DFT results

When Co on Hf's site in HfZrO4 [Pc] (polar orthorhombic phase, Hf and Zr in alternate (001) planes, charge +1, spin 1, about C1 symmetry, nucleus: Zr with 7 O at 2.08 to 2.29 Å, 3.63 Å from the atom with the most spin) is calculated with hybrid DFT (HSE06) (remark: not checked against measurements; a lower, rearranged state exists; the ground state is unsure), the e²qQ/h (⁹¹Zr) is 30.3 MHz and the asymmetry parameter of the electric-field-gradient (EFG) tensor is 0.40. We ran r²SCAN on HSE06 geometries on Mg on Zr's site next to Ta on Zr's site in monoclinic ZrO2 [P21/c] (charge -2, spin 1/2, about C1 symmetry, nucleus: Zr with 7 O at 2.07 to 2.26 Å, 3.47 Å from the atom with the most spin) (remark: not checked against measurements) and found that its e²qQ/h (⁹¹Zr) is -20.9 MHz.